Calculated properties

PbSbO$_{2}$I [Cmcm, no. 63]
functional: DFT (r2SCAN)
remark: doubtful: two programs disagree under PBEsol
average electron effective mass: 0.36 m_0